Q: What does DFT (r2SCAN) give for Rb2K2Zn2SiGe [Cm] (Cm site ordering, fraction of unlike pairs = 67%)?
A: The ΔE_f is -0.13 eV per atom.

Q: What does PET-OMat-S (machine-learned potential) give for thorium(IV) sulfide (ThS2) [P4/nmm] (remark: without LO-TO splitting)?
A: The highest Γ-point phonon frequency is 331 1/cm.

Q: What does DFT (PBEsol) give for ScAg5As [P4/mmm] ((001) plane strained biaxially by +2%)?
A: The calculated bandgap energy is 0.00 eV.

Task: estimate the optB88-vdW result for TaAl [Pm-3m].
Answer: ΔE_f 0.12 eV per atom
As measured, TaAl (phase not stated) has a formation enthalpy of -19.2 kcal/mol (298 K).

Q: What does DFT (PBEsol) give for K6AsBi [P-6m2] ((10-10) plane strained biaxially by -1%)?
A: The strain energy is 0.654 meV per atom and the direction-averaged in-plane stress σ_ip (positive for tension) is -0.251 GPa.

Q: What does r2SCAN+D3(BJ) give for As2S2Se [R-3m] (on the lattice of Sc2S2Se)?
A: The effective mass of electrons is 0.18 m₀.

Q: What does DFT (r2SCAN) give for Y9Al3SO2 [P-3m1]?
A: The atomic volume is 22.8 Å³ per atom.

Q: What does hybrid DFT (HSE06) give for Zr3B2 [P4/mbm]?
A: The calculated bandgap energy is 0.00 eV.

Task: estimate the DFT (PBEsol) result for ordered Sn0.5Ge0.5Se [R-3m].
Answer: atomic volume 23.8 Å³ per atom

Q: What does TM give for HfTiVS6 [P3m1] (on the lattice of HfTiVSe6)?
A: The density of electronic states g(E) within roughly 0.2 eV on either side of the Fermi level is 0.348 states/eV per atom, the spin polarization near the Fermi level is 85.53 % and the largest single-site spin moment (m_max) is 1.220 μ_B.

Task: estimate the MVS result for KRhSe2 [R-3m] (-2% axial strain in the [0001] direction).
Answer: calculated min. direct gap 1.286 eV

Q: What does BEEF-vdW give for Ag3Ni2F7 [I4/mmm] (under an applied pressure of 16 GPa)?
A: The magnetization M is 0.33 μ_B/atom.

Q: What does MACE-MPA-0+D3(BJ) (machine-learned potential) give for Mg3Ga3Si2SbO14 [P321] (remark: without LO-TO splitting)?
A: The highest Γ-point phonon frequency is 978 1/cm.

Q: What does hybrid DFT (HSE06) give for Al2MoO6 [P-31m]?
A: The calculated min. direct gap is 3.509 eV.

Q: What does hybrid DFT (HSE06) give for Ba2SiTeSe3 [P2_1/m]?
A: The calculated bandgap energy is 2.73 eV.

Q: What does MS-PBEl give for Zr2GeAsTe2 [P-4m2]?
A: The density of electronic states g(E) within roughly 0.2 eV on either side of the Fermi level is 0.315 states/eV per atom.